Calculated properties

Calculations on Cd3Sc3Sb3SeS2 (Cm, No. 8) with GGA-PBEsol yield an electron effective mass m* of 0.20 m_e. Calculations on ordered AlAs0.75Sb0.25 (Pmm2, No. 25) with GGA-PBEsol yield an electron effective mass m* of 0.20 m_e. Calculations on Gd3KNa2S6 (C2/m, No. 12) with r2SCAN meta-GGA (remark: doubtful) yield an electron effective mass m* of 0.54 m_e. Calculations on LaSeO3F (P-1) with mBEEF (remark: doubtful) yield an electron effective mass m* of 3.15 m_e. With GGA-PBEsol, we obtain for CuAl3As2Te2 (P-4m2) an electron effective mass m* of 0.38 m_e. With WC, we obtain for ordered BeTe0.5Se0.5 (Cmmm, No. 65) an electron effective mass m* of 0.46 m_e. With GGA-PBEsol, we obtain for CdAlSiN3 (P2_1, No. 4) an electron effective mass m* of 0.34 m_e. With GAM, we obtain for ordered LiMg0.5Zn0.5As (P-4m2, No. 115) an electron effective mass m* of 0.08 m_e.